DFT results

compound  symmetry  case  functional  result
TiNi  Cmcm  on the lattice of ZrNi  DFT (r2SCAN)  mean density of states in a window of roughly ±0.2 eV centred on EF 0.815 states/eV per atom; average electron speed at the Fermi level 2.409 10⁵ m/s; directionally averaged bare plasma frequency 3.017 eV; orientation-averaged ρλ product 15.81 10⁻¹⁶ Ω m²
AuLi₃  #225  -  DFT (r2SCAN)  mean density of states in a window of roughly ±0.2 eV centred on EF 0.302 states/eV per atom; average electron speed at the Fermi level 7.820 10⁵ m/s; directionally averaged bare plasma frequency 6.057 eV
LaAg3B2  P6/mmm  on the lattice of LaRh3B2  DFT (r2SCAN)  mean density of states in a window of roughly ±0.2 eV centred on EF 0.452 states/eV per atom
lithium aluminide (LiAl)  #227  in the unit cell of LiZn  DFT (PBEsol)  mean density of states in a window of roughly ±0.2 eV centred on EF 0.162 states/eV per atom; average electron speed at the Fermi level 5.283 10⁵ m/s